compound  space group  case  theory  result
Si<sub>2</sub>CSn  Pmm2  -  PET-OMat-S (machine-learned potential)  softest optical mode frequency at q = 0 (negative if unstable) 137.0 cm-1
Rb2AgSbCl6  Fm-3m  -  DFT-PBEsol  softest optical mode frequency at q = 0 (negative if unstable) -47.41 cm-1; average ε<sub>∞</sub> 4.743; polarization-averaged long-wavelength refractive index 2.178; extraordinary minus ordinary refractive index 0.000
CeCuBi  F-43m  -  PET-OMat-S (machine-learned potential)  softest optical mode frequency at q = 0 (negative if unstable) 112.7 cm-1
γ-InSe  R3m  -1% uniaxial strain along [0001]  PBE+D3(BJ)  softest optical mode frequency at q = 0 (negative if unstable) 39.54 cm-1
1T-stannic selenide  -  +2% strain along [1-100], no Poisson relaxation  rev-vdW-DF2  softest optical mode frequency at q = 0 (negative if unstable) 118.4 cm-1
CrNbCN  R3m  -  PET-OMat-S (machine-learned potential)  softest optical mode frequency at q = 0 (negative if unstable) 165.3 cm-1
layered α-lithium metaaluminate  -  -  DFT-PBEsol  softest optical mode frequency at q = 0 (negative if unstable) 256.4 cm-1
YSb<sub>5</sub>O<sub>12</sub>  R-3m  -  MACE-MPA-0 (machine-learned potential)  softest optical mode frequency at q = 0 (negative if unstable) 53.44 cm-1
Hf<sub>3</sub>VWC<sub>5</sub>  R3m  -  PET-OMat-S (machine-learned potential)  softest optical mode frequency at q = 0 (negative if unstable) 73.92 cm-1
YGa<sub>3</sub>  Pm-3m  cell parameters taken from ScGa<sub>3</sub>  DFT-PBEsol  softest optical mode frequency at q = 0 (negative if unstable) 121.8 cm-1
ordered AlP<sub>0.8</sub>Sb<sub>0.2</sub>  Imm2  -  PET-MAD-S 1.6 (machine-learned potential)  softest optical mode frequency at q = 0 (negative if unstable) 73.73 cm-1
ordered Si<sub>0.5</sub>Ge<sub>0.5</sub>  Pmma  (100) biaxial strain, ε = -2.4%  Tersoff (force field)  softest optical mode frequency at q = 0 (negative if unstable) 179.0 cm-1